copper chromium tin selenide CuCrSnSe4 in Imma, No. 74 by r2SCAN meta-GGA -> electrons per atom (filled shells, Cu 3d) 9.7, band centre from the valence band top (filled shells, Cu 3d) -1.82 eV, electrons per atom (filled shells, Cr 3d) 4.7, band centre from the valence band top (filled shells, Cr 3d) -2.37 eV, electrons per atom (filled shells, Sn 5s) 1.3, band centre from the valence band top (filled shells, Sn 5s) -7.93 eV
hcp copper by r2SCAN meta-GGA -> electrons per atom (filled shells, Cu 3d) 9.8, band centre from the Fermi level (filled shells, Cu 3d) -2.99 eV